DFT results

Q: What does DD-PBE0 on HSE06 geometries give for the (C$_{O}$ + Zn$_{Al}$) complex in α-Al$_2$O$_3$ (charge +2, spin 1/2, about C1 symmetry, nucleus: Al with 5 O at 1.84 to 1.99 Å and 1 C at 2.18 Å, 2.18 Å from the atom with the most spin)?
A: The ²⁷Al quadrupolar coupling constant is 5.23 MHz and the Voronoi atomic spin population ρ is 0.028 electrons.